Computed values

compound & space group & case & functional & energy quantum of the softest of the three localised argon vibrations with the host held fixed [meV] & Ar vibrational energy ħω (middle of three modes, frozen host lattice) [meV] & highest Ar vibrational frequency ħω in the rigid-lattice approximation [meV] \\
\hline
titanium disilicide (TiSi$_{2}$) & No. 63 & Ar at a vacancy trap on the Ti sublattice, Ar next to 10 Si and 2 Ti & DFT-r2SCAN & 35 & 35 & 37 \\